{"compound": "ScMgAu2Si2", "space_group": "P-6m2", "system": "(0001) surface, ending in half a plane of Mg over Au", "method": "DFT-r2SCAN", "perpendicular relaxation of the outermost magnesium atoms away from the slab's central plane [Å]": -0.38}
{"compound": "PdTe₅", "space_group": "P2/m", "system": "(101̄) surface plane, terminated by a half-occupied layer of Te, with Te and PdTe₂ beneath", "method": "r²SCAN+rVV10", "perpendicular relaxation of the outermost tellurium atoms away from the slab's central plane [Å]": -0.25}